First-principles data

Task: estimate the r2SCAN+rVV10 result for monoclinic AuTa₂Se₆ [C2/m].
Answer: interband ε2 (3 eV) 7.5 and interband ε2 (5 eV) 13

Q: What does DFT-r2SCAN give for hexagonal Mo₅Ge₃C [P6₃/mcm]?
A: The interband ε2 (3 eV) is 18 and the interband ε2 (5 eV) is 12.

Q: What does DFT-r2SCAN give for orthorhombic ErPd₂Si [Pnma]?
A: The interband ε2 (3 eV) is 11 and the interband ε2 (5 eV) is 7.0.

Task: estimate the DFT-r2SCAN result for hexagonal Sc₃AuAl₃Ge₂ [P6̄2m].
Answer: interband ε2 (3 eV) 14 and interband ε2 (5 eV) 8.9